DFT results

compound  space group  case  functional  remark  result
Bi2SiN2O2  #164  in the Bi2CN2O2 lattice  PBEsol  -  directionally averaged hole effective mass (harmonic mean) 0.948 mₑ; 50th-percentile optical transition energy 3.480 eV
Ti2Co3Cu  #166  -  r2SCAN  doubtful  B_0 163 GPa